Computed values

crystal	case	theory	remark	energy of the segregated solute minus that of the solute on a substitutional site in bulk RhAl [eV]
Rh-substituting Ru at the [001] symmetric tilt Σ5 (310) grain boundary in CsCl-type RhAl	solute at the most compressed Rh site of the GB, 1 atom per 0.84 nm²	r²SCAN	not checked against measurements	0.16